At the HSE06 hybrid DFT level, a defect pair of Sc at the Si position and Mg at the Si position in 4H-silicon carbide (4H polytype, charge +1, spin 2, on the hexagonal site of Si and the quasi-cubic site of Si, about Cs symmetry, nucleus: C with 2 Si at 1.82 Å, 1 Mg at 2.09 Å and 1 Sc at 2.16 Å, 3.3 Å from the atom with the most spin) (remark: the ground state is unsure) shows a smallest-magnitude principal value of the ¹³C hyperfine tensor of -3.17 MHz, a ¹³C hyperfine tensor eigenvalue with the second-largest absolute value of -4.98 MHz, an A(¹³C) principal value (largest in magnitude) of 32.4 MHz and a core-polarization correction to the ¹³C Fermi-contact hyperfine coupling of -15.0 MHz. According to r2SCAN molecular dynamics, one impact of a neutral 50 eV Ar atom on a-SiO<sub>2</sub> surface at a free OH coverage of 1.4 per nm² (75° off-normal incidence, trajectory 1.09 Å from O 0.7 Å beneath the top and 0.87 Å from Si 1.7 Å beneath the top, 0 K substrate) (remark: one trajectory, not a mean; a learned potential made the glass) has an Ar projectile depth at deepest penetration (from the topmost host atom, positive downward) of 0.42 angstrom, a projectile–H d<sub>min</sub> over the whole run of 2.67 angstrom, a projectile–O d<sub>min</sub> over the whole run of 1.61 angstrom and a projectile–Si d<sub>min</sub> over the whole run of 1.50 angstrom.